DFT results

## hexagonal Mo₃ReS₈ (P6̄m2), at 6 GPa
PBE+D3(BJ) results
cell volume per atom: 15.8 Å^3/atom